Calculated properties

formula, space group, system, method, remark, E_f (close antisite pair) [eV]
α-ZrSi, Pnma, "one silicon and one zirconium atom with their lattice sites swapped, charge: 0", DFT (r2SCAN), -, 5.68
Sr5(BO3)3F, Pnma, "B and Sr on each other's sites, charge: 0", DFT (r2SCAN), "ends as another defect, in which an exchanged atom lies far from the site that it was given", 5.09
Cu2Sb-type MnAlGe, -, "one aluminum and one germanium atom with their lattice sites swapped, charge: 0", DFT (r2SCAN), -, 0.58
Ba2Cu2P2Te2O13, C2/c, "one copper and one tellurium atom with their lattice sites swapped, charge: 0", DFT (r2SCAN), -, 2.70